First-principles data

[ωB97X-D3(BJ)] gaseous Ru(NH2)(hfac)(CO)2⁻, doublet, anion of: amidodicarbonyl(hexafluoroacetylacetonato)ruthenium: Ru-N distance = 2.028 Å, shortest Ru-O distance (center to ligand) = 2.172 Å, longest Ru-O distance (center to ligand) = 2.418 Å, shortest Ru-C distance (center to ligand) = 1.828 Å, longest Ru-C distance (center to ligand) = 1.882 Å, C-Ru-C angle = 91 degrees